DFT results

rev-vdW-DF2 gives MoHCp2 adsorbed on Si-terminated tetragonal MoSi2(112) a Mo-H bond length within the adsorbate of 1.80 Å.
LAK ΔSCF on r2SCAN geometries predicts that a Zn atom (with a share of the trapped electrons; neighbours O at 1.92 and 2.02 Å; nearest metal Zn at 2.32 Å; 4.16 Å from the defect) at interstitial H (charge -1; as a hydroxyl; nearest metals Zn at 2.4 Å, Zn at 2.4 Å, Zn at 2.5 Å, Zn at 2.5 Å and Ga at 2.6 Å) in InGaZnO$_4$ (amorphous, low density, 4.75 g/cm³) (remark: not checked against measurements; a learned potential made the glass; it may ionize in a larger cell; metals trap two of the electrons, and in HSE06 such forms are almost never as stable as charge +1; without the cell's charged background, about 0.2 eV higher per unit of positive charge) has a core-level Zn 2p binding-energy shift (relative to its element's mean in the defect-free film) of -0.35 eV.
RPBE ΔSCF on r2SCAN+rVV10 geometries predicts that a Hf atom (bonded to 4 N) of gaseous tetrakis(diethylamido)hafnium (Hf(NEt2)4) (gas phase, single molecule) (remark: its lab check passed, but lacked some of these elements; its calibration, in a metal, may not carry over; less sure for a transition metal in a compound) has a core-level Hf 4f7/2 binding energy (from the vacuum level, calibrated to one measured line) of 19.84 eV.
rev-vdW-DF2 predicts that the reaction cyclo[CCCH(O)CHCHCH]* → CHCHCHCCCHO* on Mo(110) has a C-C distance in the transition state (breaking bond) of 1.95 Å, a magnitude of the transition state's imaginary frequency (rigid slab) of 447 cm-1, a net Bader charge on the adsorbate in the transition state of -2.35 e and a zero-point correction to the forward barrier of -0.12 eV.
HSE06 on r2SCAN+rVV10 geometries gives polar orthorhombic (Pca21) ZrO2 with Sc on 3.12% of the cation sites and Ta on 3.12% of the cation sites (stress-free, one quasi-random Zr30ScTaO64 cell, uniform polarization reversal with the polar and spacer layers swapping roles) (remark: not checked against measurements; may be too low, as this method's own top may lie elsewhere; another path to the same state is lower) a switching barrier of 44.9 meV per formula unit.
DD-r2SCAN gives a Cu atom occupying a Ga lattice site in hexagonal gallium(III) nitride (spin-polarized, total moment 1 μB at charge state -1 and 0 μB at charge state -2) (remark: such values missed their lab check) a relaxation energy (charge -1, from the geometry of charge -2) of 0.51 eV, a Huang Rhys factor (charge -1, from the geometry of charge -2) of 8.3, an effective phonon energy (charge -1, along the -1/-2 configuration coordinate) of 55 meV, a relaxation energy (charge -2, from the geometry of charge -1) of 0.48 eV, a Huang Rhys factor (charge -2, from the geometry of charge -1) of 8.2 and an effective phonon energy (charge -2, along the -1/-2 configuration coordinate) of 51 meV.
DFT (PBEsol) predicts that an adatom of silicon on the Si-terminated (10$\bar{1}$0) facet of NbSi$_2$ (C40) (surface atoms displaced to the lowest-energy structure found in the as-cut cell) (remark: not checked against measurements) has an effective formation energy (against the bulk, stoichiometric crystal at 300 °C) of 0.11 eV.
ωB97M-V//r2SCAN+rVV10 gives the reaction N-H* + SiH(NMe2)3 → N-Si(NMe2)3* + H2 (SiH(NMe2)3 = tris(dimethylamino)silane) on non-crystalline Si$_3$N$_4$ with 4.3 surface NH$_2$ and 4.3 surface NH per square nanometer (1.16 nm² supercell) (remark: r2SCAN+rVV10 missed its lab check on barriers; its edge-sharing tetrahedra may be unusually reactive; one patch of a glass that a learned potential made; the adsorbed and transition states count from slightly different forms of the surface; the slab has a lower form) an activation barrier (from the adsorbed state) of 2.00 eV.